When a germanium divacancy in zinc-blende SiGe (ordered-alloy cell, N↑ − N↓ equivalent to 1 μB with defect charge -1 and 0 μB with defect charge -2) is calculated with HISS + one-dimensional multiphonon theory with HSE06 coupling (remark: the same atoms are lower as another defect; from an extrapolated curve; such values missed their lab check badly, and real capture can be far faster), the direct multiphonon capture cross-section at 300 K (electron capture at charge -1) is 7.5e-17 cm².